DFT results

* BaScSi (P4/nmm, #129): r²SCAN+rVV10 spin polarisation of the current, negative for the minority spin 21 %, root-mean-square Fermi velocity 3.36 10⁵ m/s, lowest plasma frequency of any direction 2.04 eV, resistivity times mean free path 38.8 10⁻¹⁶ Ω m², resistivity times mean free path, along the best axis 38.6 10⁻¹⁶ Ω m², resistivity times mean free path, along the worst axis 39.0 10⁻¹⁶ Ω m²
* AlGa2Pt2 (P3m1, #156): r2SCAN spin polarisation of the current, negative for the minority spin 0.00 %, lowest plasma frequency of any direction 4.08 eV, highest plasma frequency of any direction 6.17 eV, resistivity times mean free path 17.3 10⁻¹⁶ Ω m², resistivity times mean free path, along the best axis 14.3 10⁻¹⁶ Ω m², resistivity times mean free path, along the worst axis 29.8 10⁻¹⁶ Ω m²
* Zr6CoSn2 (P-62m): r2SCAN spin polarisation of the current, negative for the minority spin 0.00 %, lowest plasma frequency of any direction 2.08 eV, highest plasma frequency of any direction 5.81 eV, resistivity times mean free path 13.1 10⁻¹⁶ Ω m², resistivity times mean free path, along the best axis 5.8 10⁻¹⁶ Ω m², resistivity times mean free path, along the worst axis 35.1 10⁻¹⁶ Ω m²
* RuTa (P4/mmm, #123): r2SCAN spin polarisation of the current, negative for the minority spin 0.00 %, lowest plasma frequency of any direction 6.72 eV, highest plasma frequency of any direction 7.30 eV, resistivity times mean free path 6.1 10⁻¹⁶ Ω m², resistivity times mean free path, along the best axis 4.9 10⁻¹⁶ Ω m², resistivity times mean free path, along the worst axis 6.9 10⁻¹⁶ Ω m²
* NiAs-type NiTe (P63/mmc): r2SCAN spin polarisation of the current, negative for the minority spin 0.00 %, lowest plasma frequency of any direction 4.67 eV, highest plasma frequency of any direction 4.96 eV, resistivity times mean free path 12.0 10⁻¹⁶ Ω m², resistivity times mean free path, along the best axis 10.9 10⁻¹⁶ Ω m², resistivity times mean free path, along the worst axis 12.6 10⁻¹⁶ Ω m²
* BaGaSi5 (Pnma): r2SCAN spin polarisation of the current, negative for the minority spin 0.00 %, lowest plasma frequency of any direction 0.90 eV, highest plasma frequency of any direction 5.80 eV, resistivity times mean free path 37.9 10⁻¹⁶ Ω m², resistivity times mean free path, along the best axis 14.1 10⁻¹⁶ Ω m², resistivity times mean free path, along the worst axis 362.2 10⁻¹⁶ Ω m²
* CoMoP (Pnma, #62): r2SCAN spin polarisation of the current, negative for the minority spin 28 %, lowest plasma frequency of any direction 1.54 eV, highest plasma frequency of any direction 2.71 eV, resistivity times mean free path 26.2 10⁻¹⁶ Ω m², resistivity times mean free path, along the best axis 17.7 10⁻¹⁶ Ω m², resistivity times mean free path, along the worst axis 50.7 10⁻¹⁶ Ω m²
* Po3Se4 (P-1, #2): r²SCAN+rVV10 spin polarisation of the current, negative for the minority spin 0.00 %, root-mean-square Fermi velocity 2.57 10⁵ m/s, lowest plasma frequency of any direction 0.30 eV, resistivity times mean free path 746.9 10⁻¹⁶ Ω m², resistivity times mean free path, along the best axis 452.1 10⁻¹⁶ Ω m², plasma frequency along a 0.44 eV